DFT results

Q: What does hybrid DFT (HSE06) give for hafnium nitride iodide (R-3m, #166)?
A: The theoretical band gap is 1.74 eV.

Q: What does hybrid DFT (HSE06) give for FeO (C2/c)?
A: The net magnetization is 0.00 μB/atom.

Q: What does DFT (r2SCAN) give for eta-Ta2N3 (Pnma)?
A: The ρ_calc is 13.49 g/cm3, the decomposition energy (negative if stable) is 55 meV per atom, the cohesion energy is 7.29 eV per atom and the density of states at the Fermi level is 0.26 per eV per atom.

Q: What does DFT (r2SCAN) give for Co₂VGe (Fm-3m, #225)?
A: The cell volume per atom is 11.7 Å^3/atom.

Q: What does r2SCAN+rVV10 give for FeTaSe3 (P21/m)?
A: The ρ_calc is 7.19 g/cm3, the decomposition energy (negative if stable) is 11 meV per atom, the cohesion energy is 4.98 eV per atom and the density of states at the Fermi level is 0.10 per eV per atom.

Q: What does G0W0 from r2SCAN give for PbHgO₂ (R-3m, #166)?
A: The theoretical Eg^G₀W₀ is 2.22 eV.

Task: estimate the DFT (PBEsol) result for La₃Pd₄ (R-3, #148).
Answer: ρ_calc 8.88 g/cm3, decomposition energy (negative if stable) 7 meV per atom and density of states at the Fermi level 0.61 per eV per atom

Q: What does r2SCAN+rVV10 give for Ba₃ZnGe₂ (P2₁/c, #14)?
A: The ρ_calc is 4.61 g/cm3, the decomposition energy (negative if stable) is 60 meV per atom and the cohesion energy is 3.32 eV per atom.

Task: estimate the DFT (r2SCAN) result for LaBi3Te6 (C2/m).
Answer: formation energy per atom -0.64 eV per atom

Q: What does the study of doping limits (r2SCAN+rVV10, against HSE06's band edges) give for Mg2Cd3Se5 (Cmc21)?
A: The p-type doping limit relative to the valence band maximum is 0.06 eV, the EC − EF at the n-type doping limit is -0.47 eV and the lower of the two doping limits, each measured into the gap from its band edge is -0.47 eV.

Task: estimate the r2SCAN+rVV10 result for the (001) surface of TiTaSe (P4/nmm).
Answer: specific surface energy 0.26 J/m2

Q: What does DFT (r2SCAN) give for magnesium silver antimonide(100) surface (F-43m, #216) (remark: on (100), O next to Ag and Mg, H to Sb)?
A: The EFS(H₂O dissociation, adjacent fragments, r²SCAN) is -0.34 eV.

Task: estimate the RPA on RPBE's orbitals, for r2SCAN's lowest face result for Heusler ScCu₂Al.
Answer: E_surf (RPA) 1.72 J/m2

Task: estimate the DFT (r2SCAN) result for HfNi₂B₂(114) surface (I4/mmm, #139) (treated as non-magnetic).
Answer: specific surface energy 2.80 J/m2

Task: estimate the DFT (r2SCAN) result for the (211) surface of CuCd2GaS4 (I-42m).
Answer: specific surface energy 0.62 J/m2

Q: What does BEEF-vdW, on RPBE's structures give for Co₄Pt(121) surface (I4/m, #87)?
A: The BEEF-vdW hydrogen adsorption energy E_ads is -0.34 eV, the BEEF-vdW nitrogen adsorption energy E_ads is -0.08 eV and the difference in adsorption energies ΔE_ads(H) − ΔE_ads(N) at the BEEF-vdW level is -0.25 eV.

Task: estimate the DFT (PBEsol) result for Zr₅Sn₂C₃ (R-3m, #166).
Answer: bulk modulus B0 153 GPa

Task: estimate the r2SCAN+rVV10 result for Ni₆SnTeSe (I4mm, #107).
Answer: modulus of rigidity 58 GPa and Young's modulus (Y) 152 GPa

Q: What does DFT (r2SCAN) give for HfZr₄N₆ (C2/m, #12)?
A: The bulk modulus B0 is 222 GPa.

Task: estimate the DFT (r2SCAN) result for cubic platinum dibismuthide.
Answer: formation energy per atom -0.27 eV per atom

Task: estimate the HSE06, as a correction to r2SCAN+rVV10 result for Bi₂MoO₆(111) surface (Cmce, #64) (remark: a learned potential puts a cut that couldn't be used 0.08 J/m² lower; the crystal distorts in a learned potential).
Answer: HSE06-calculated ionization energy (IE) 6.81 eV and electron affinity χ of the lowest-energy surface calculated with HSE06 5.90 eV

Task: estimate the DFT (r2SCAN) result for Be₂Sn₂As₃P (C2, #5).
Answer: bulk modulus B0 71 GPa

Q: What does r2SCANh give for HgZn₃S₄ (Pmn2₁, #31)?
A: The theoretical band gap is 2.39 eV.

Task: estimate the DFT (r2SCAN) result for LaPt₅(20-21) surface (P6/mmm, #191).
Answer: workfunction 4.33 eV